Computed values

With HSE06, we obtain for RbCr3O5 (C2/m) a calculated bandgap energy of 4.03 eV. With HSEsol, we obtain for AgTi3Se6 (P-31m) a calculated bandgap energy of 0.00 eV. With HSE06, we obtain for CuV3O9 (C2/c) a calculated bandgap energy of 2.25 eV. With HSE06, we obtain for Ca6La6BiGa17O6S36 (P1) a calculated bandgap energy of 3.07 eV.